Computed values

NH$_{2}$-functionalized (101) face of α-cristobalite SiO$_{2}$ (4.9 groups/nm²), band of the antisymmetric C-H stretch of CH3 bonded to N (the higher in wavenumber of 2 such; 2 modes per cell) at the reacting site after the step N-H* + Hf(NEtMe)4 → N-Hf(NEtMe)3* + HNEtMe, 1.6 nm² cell
functional: r²SCAN+rVV10
remark: such values missed their lab check in r2SCAN+rVV10; one of several forms of this termination; the product may have lower forms
harmonic wavenumber of the band's lowest mode: 3059 cm-1
harmonic wavenumber of the band's highest mode: 3067 cm-1

bare Mo(110), reaction Ru(EtCp)2 → C14H17Ru* + H* (by C-H scission; Ru(EtCp)2 = bis(ethylcyclopentadienyl)ruthenium) at a full inhibitor layer of butanethiol (bound by BuSH → C4H9S* + ½ H2; 5.9 per nm²), 1.54 nm² cell
functional: rev-vdW-DF2//r²SCAN+rVV10
remark: not checked against measurements; from a constrained structure, not a true saddle; the inhibitors move aside, over an unknown barrier
transition-state energy (relative to the separated reactants): 4.45 eV
activation barrier (from the adsorbed state): 4.88 eV
shift of the transition-state energy by the inhibitor (inhibited less uninhibited surface, each at its best site): 7.14 eV

silicon [Fd$\bar{3}$m, #227], in biaxial tension in (111), equal strains in the plane, free along its normal
functional: DFT (r2SCAN)
volume change (at 0.8% biaxial strain): 1.3 %
volume change (at 2% biaxial strain): 3.2 %
volume change (at 4% biaxial strain): 6.6 %
volume change (at 6% biaxial strain): 10.1 %
volume change (at 8% biaxial strain): 13.7 %
volume change (at 10% biaxial strain): 17.4 %

polar Pca2₁ phase of ZrO$_{2}$ with 6.25 cat.% Sc and compensating vacancies on 1.56% of O sites, (001) film at -3% biaxial strain, one quasi-random Zr30Sc2O63 cell, single domain, axis 1 the long one and 3 along the polarization as counted from fluorite
functional: DFT (LDA)
remark: not checked against measurements
elastic constant C44: 77 GPa
elastic constant C55: 96 GPa
elastic constant C66: 138 GPa